First-principles data

With LDA (VWN), we obtain for Hf3C2 (space group P63/mmc) (at 3 GPa) a density of states within about 0.2 eV of the Fermi level of 0.263 states/eV per atom.